Calculated properties

Formula, Case, Functional, Remark, Result
bare (111)-oriented rhodium surface, "Ge atom (bonded to 3 Rh of the surface) of reacted GeCl4 (split into Ge (on Rh) and 4 × Cl (on Rh)), coverage 1.01 per nm²", RPBE ΔSCF on r²SCAN+rVV10 geometries, not checked against measurements; a 3p hole stands in for the 3d one; other products may be lower, XPS chemical shift of Ge 3d5/2 vs. Ge bonded to 4 Cl in GeCl4(g) (adsorbate-free surface work function added) -5.62 eV
bare (111)-oriented copper surface, "Ge atom (bonded to 4 F, and to Cu of the surface) of intact adsorbed GeF4, coverage 1.14 per nm²", RPBE ΔSCF on r²SCAN+rVV10 geometries, "not checked against measurements; a 3p hole stands in for the 3d one; at best metastable, as a reacted form is lower", XPS chemical shift of Ge 3d5/2 vs. Ge bonded to 4 F in GeF4(g) (adsorbate-free surface work function added) -6.11 eV